Simulation summary

With r2SCAN+rVV10, we obtain for a film of Pd₃Te₂(110) on trigonal La₂O₃(0001) (remark: this method failed a lab check: work of separation) a work of separation of 0.83 J/m².

With dielectric-dependent PBE0, we obtain for an amorphous Hf₀.₈Be₀.₂O₁.₈/4H-SiC gate stack (remark: a learned potential made the glass) a computed insulator gap of 6.262 eV.

With r²SCAN, we obtain for TiTe on AlN(0001) an interface energy of 1.30 J/m².

Calculations on a film of BaCO₃(101) on SrTiO₃(100) with r2SCAN+rVV10 yield a work of separation of 0.95 J/m², a shortest distance across of 2.10 Å and an interface dipole of -1.31 eV.

With r2SCAN+rVV10, we obtain for Pm-3m Cu3Au(100) on I4/mmm Ba2SnO4(001) a shortest distance across of 1.87 Å and an interface dipole of 3.22 eV.

Calculations on P-3m1 Ge2As2Te5(0001) on P63mc CdS(0001)A with r2SCAN+rVV10 yield a work of separation of 0.39 J/m², a shortest distance across of 3.15 Å and an interface dipole of -0.52 eV.

With r2SCAN+rVV10 with HSE06 band edges, we obtain for Fm-3m Th(110) on Fd-3m ZnFe2O4(110) (remark: this method failed a lab check: a barrier's change between two metals on one substrate) an electron barrier of 1.02 eV and a hole barrier of 1.87 eV.

Calculations on 6H-SiC(0001̄) with a Ta₃Sn overlayer with r²SCAN yield an interface energy of 1.49 J/m².

Calculations on the amorphous Al₂O₃/crystalline Mo₃AlN₄ interface with r2SCAN with HSE06 band edges (remark: a learned potential made the glass; doubtful) yield a hole barrier of 5.047 eV.

With r2SCAN+rVV10, we obtain for a film of Nb(100) on HfO₂(010) [Pbca] (remark: this method failed a lab check: work of separation) a work of separation of 2.66 J/m².

With r2SCAN with HSE06 band edges, we obtain for the amorphous Al₂O₃/crystalline Al₃W interface, with 2 O/nm² at the interface (remark: a learned potential made the glass; doubtful) a hole barrier of 4.642 eV.

Calculations on a film of P(010) on TeO₂(101) with r2SCAN+rVV10 yield a work of separation of 0.33 J/m², a shortest distance across of 3.06 Å and an interface dipole of 0.06 eV.